Simulation summary

[r2SCAN+rVV10] rhombohedral KYS₂(10-14) covered by orthorhombic Fe₃C(110) (remark: this method failed a lab check: work of separation): work of separation per unit area = 1.40 J/m2
[r2SCAN+rVV10 with HSE06 band edges] tetragonal FeNi(101)/cubic Mg₂Ge(111) (remark: this method failed a lab check: a barrier's change between two metals on one substrate): Ec − EF at the interface = -0.105 eV, EF − Ev at the interface = 0.526 eV
[r2SCAN+rVV10] Mo(110)–tetragonal zirconia-type HfO₂(101) interface (remark: this method failed a lab check: a work of adhesion's change between two substrates): interface separation energy = 1.87 J/m2, adhesion work (no more than twice the surface energy of the metal) = 1.87 J/m2, contact angle (CA) = 116 degrees
[r2SCAN+rVV10] tetragonal Ba₂SnO₄(001) covered by fcc Al(100) (remark: this method failed a lab check: work of separation): work of separation per unit area = 0.937 J/m2
[DFT (r2SCAN)] a-Hf₀.₆Ta₀.₄O₁.₆N₀.₄/4H-SiC interface (remark: a learned potential made the glass): gate insulator density ρ_ins = 8.75 g/cm3, relative permittivity of the insulating film at optical frequencies = 4.81
[r2SCAN+rVV10] β-Ta₂N(10-10) covered by WC-type MoP(10-10): work of separation per unit area = 3.97 J/m2, shortest distance across the interface = 2.43 angstrom, work function difference (film minus the substrate) = 1.15 eV
[r2SCAN+rVV10 with HSE06 band edges] Heusler Co₂MnGe(111)/trigonal AgScSe₂(0001) (remark: this method failed a lab check: a barrier's change between two metals on one substrate): Ec − EF at the interface = 0.376 eV, EF − Ev at the interface = 0.975 eV
[r2SCAN+rVV10] cubic TiC(100) covered by tetragonal Ta₂Ni(211): work of separation per unit area = 3.77 J/m2, shortest distance across the interface = 1.92 angstrom, work function difference (film minus the substrate) = -0.102 eV
[r2SCAN+rVV10 with HSE06 band edges] film of rhombohedral LiRhO₂(0001) on cubic MgS(100): hole barrier from the film into the substrate = 0.765 eV, electron barrier from the substrate into the film = 0.313 eV
[r2SCAN+rVV10] rhombohedral InSe(0001) covered by cubic YZn(110): shortest distance across the interface = 2.47 angstrom, interface dipole potential step ΔV = -1.65 eV
[r2SCAN+rVV10] cubic BaSe(100) covered by cubic BaS(100): work of separation per unit area = 0.919 J/m2, shortest distance across the interface = 3.20 angstrom, interface dipole potential step ΔV = -0.331 eV
[r2SCAN+rVV10] rhombohedral TlBiS₂(0001) covered by tetragonal MoSi₂(110) (remark: this method failed a lab check: work of separation): work of separation per unit area = 0.654 J/m2